DFT results

We ran r²SCAN on Sn2MgLa (I-42m) and found that its interband ε2 (3 eV) is 17 and its interband ε2 (5 eV) is 6.7.

We ran r²SCAN on CuPd5Sc4 (P4/mmm) and found that its interband ε2 (3 eV) is 6.6 and its interband ε2 (5 eV) is 12.

When Ba5TlI4 (I4/m) is calculated with r²SCAN+rVV10, the interband ε2 (3 eV) is 2.6 and the interband ε2 (5 eV) is 1.5.

When HfRu6Ga5 (Cmmm) is calculated with r²SCAN, the interband ε2 (0.5 eV) is 67, the interband ε2 (0.75 eV) is 34, the interband ε2 (1 eV) is 17, the interband ε2 (1.25 eV) is 11, the interband ε2 (1.5 eV) is 8.7 and the interband ε2 (2 eV) is 9.4.

We ran r²SCAN on Y3AgAl2 (P4/mmm) and found that its interband ε2 (3 eV) is 14 and its interband ε2 (5 eV) is 4.7.

When VB (I4_1/amd) is calculated with r²SCAN, the interband ε2 (3 eV) is 16 and the interband ε2 (5 eV) is 10.

We ran r²SCAN on Sr2Pd4AlGe3 (P-4m2) and found that its interband ε2 (0.5 eV) is 84, its interband ε2 (0.75 eV) is 50, its interband ε2 (1 eV) is 29, its interband ε2 (1.25 eV) is 22, its interband ε2 (1.5 eV) is 17 and its interband ε2 (2 eV) is 12.

When CoBe5 (F-43m) is calculated with r²SCAN, the interband ε2 (0.5 eV) is 54, the interband ε2 (0.75 eV) is 15, the interband ε2 (1 eV) is 9.8, the interband ε2 (1.25 eV) is 6.6, the interband ε2 (1.5 eV) is 11 and the interband ε2 (2 eV) is 16.

We ran r²SCAN on MoW3 (Cmmm) and found that its interband ε2 (0.5 eV) is 17, its interband ε2 (0.75 eV) is 26, its interband ε2 (1 eV) is 20, its interband ε2 (1.25 eV) is 17, its interband ε2 (1.5 eV) is 19 and its interband ε2 (2 eV) is 27.

We ran r²SCAN on Pt2Sr2Ge (Fdd2) and found that its interband ε2 (3 eV) is 6.7 and its interband ε2 (5 eV) is 5.6.

We ran r²SCAN on Al2Ga4Zn (P2_1/m) and found that its interband ε2 (3 eV) is 9.5 and its interband ε2 (5 eV) is 2.0.

We ran r²SCAN on PdCaBN (P4/nmm) and found that its interband ε2 (3 eV) is 11 and its interband ε2 (5 eV) is 4.2.

When TiSbSe4 (C2/m) is calculated with r²SCAN+rVV10, the interband ε2 (3 eV) is 6.4 and the interband ε2 (5 eV) is 13.

We ran r²SCAN on Ir6SrSiSb3 (P-6m2) and found that its interband ε2 (0.5 eV) is 41, its interband ε2 (0.75 eV) is 32, its interband ε2 (1 eV) is 22, its interband ε2 (1.25 eV) is 17, its interband ε2 (1.5 eV) is 17 and its interband ε2 (2 eV) is 21.

When Sc4Cu3Ag (P4/mmm) is calculated with r²SCAN, the interband ε2 (0.5 eV) is 83, the interband ε2 (0.75 eV) is 30, the interband ε2 (1 eV) is 12, the interband ε2 (1.25 eV) is 7.7, the interband ε2 (1.5 eV) is 6.7 and the interband ε2 (2 eV) is 6.7.

When SnAuPtPd (I-4m2) is calculated with r²SCAN, the interband ε2 (3 eV) is 11 and the interband ε2 (5 eV) is 8.0.

When BaIn6Bi2 (P4/mmm) is calculated with r²SCAN+rVV10, the interband ε2 (3 eV) is 12 and the interband ε2 (5 eV) is 2.8.

We ran r²SCAN on Mg7Zn2In2 (C2/m) and found that its interband ε2 (3 eV) is 4.9 and its interband ε2 (5 eV) is 0.98.

When Sn2IrCa2 (C2/m) is calculated with r²SCAN, the interband ε2 (3 eV) is 8.9 and the interband ε2 (5 eV) is 6.6.

When GaPdNiSc (F-43m) is calculated with r²SCAN, the interband ε2 (3 eV) is 10 and the interband ε2 (5 eV) is 9.1.

We ran r²SCAN on Sc2RhPtAl4 (Amm2) and found that its interband ε2 (3 eV) is 12 and its interband ε2 (5 eV) is 9.4.

When Al3Ir2NiTi2Hf (Amm2) is calculated with r²SCAN, the interband ε2 (3 eV) is 21 and the interband ε2 (5 eV) is 9.9.

We ran r²SCAN on La2Ir5AlB2 (P4/mbm) and found that its interband ε2 (3 eV) is 14 and its interband ε2 (5 eV) is 13.

When Pt2MnZr (I4/mmm) is calculated with r²SCAN, the interband ε2 (0.5 eV) is 55, the interband ε2 (0.75 eV) is 34, the interband ε2 (1 eV) is 44, the interband ε2 (1.25 eV) is 42, the interband ε2 (1.5 eV) is 41 and the interband ε2 (2 eV) is 22.